First-principles data

substitutional nitrogen (N_O) with additional hydrogen near the a-SiO2/a-InGaZnO4 heterointerface, 3.0 Å deep in a-InGaZnO4, measured from interface 1 / r²SCAN (remark: one site in one model; a metastable level in HSE06; the glass itself may hold the carrier; the passivant doesn't stay bonded at the defect; includes a wider rearrangement of the stack; the same calculation in HSE06 missed its lab check) / E(+2/+1) − EV, with EV of amorphous InGaZnO4: 0.88 eV